DFT results

A surface W atom (bonded to 10 W, and to 5 C of the adsorbate; 0.3 Å above the adsorbate-free surface's top heavy atom) beside the adsorbed product of the step C5H5* → C5H4* + H* (earlier: Cp is adsorbed alone) on clean W(110) (coverage 0.88 per nm²) was studied in r²SCAN ΔSCF on r²SCAN+rVV10 geometries (remark: its lab check passed, but had no case like this; the product may have lower forms), where its binding energy of the W 4f7/2 photoemission line (zero at the Fermi level, calibrated using one measured line) equals 31.71 eV, its W 4f7/2 core-level shift with respect to the substrate line equals 0.32 eV, its initial-state contribution to the W 4f7/2 core-level shift relative to the substrate peak equals 0.38 eV and its relaxation contribution to the W 4f7/2 chemical shift with respect to the substrate peak equals -0.06 eV.